Computed values

HSE06+D3(BJ) run on tungsten vacancy close to the a-HfO2/ML-WSe2 interface, 3.2 Å inside the 1L-WSe2 from interface 1, site with 6 bonds to Se (remark: one site in one model; the carrier is trapped on other atoms nearby; the defect moves or rebonds away from this site; this method missed its lab check) finished: unrelaxed +2 → +1 transition level above the valence band of monolayer WSe2 = 0.47 eV, E_relax after vertical transition (+2 → +1) = 0.18 eV, unrelaxed +1 → +2 transition level above the valence band of monolayer WSe2 = 0.05 eV, E_relax after vertical transition (+1 → +2) = 0.25 eV, configuration-coordinate difference ΔQ between the +2 and +1 charge states = 2.3 amu^½ Å